Si at the Σ13 (320)[001] symmetric tilt grain boundary in fcc Cu, 1.45 solute atoms per nm² by r2SCAN (remark: this method missed its lab check) → segregation energy from its most stable site in bulk Cu (negative if bound) (most stable site) -0.31 eV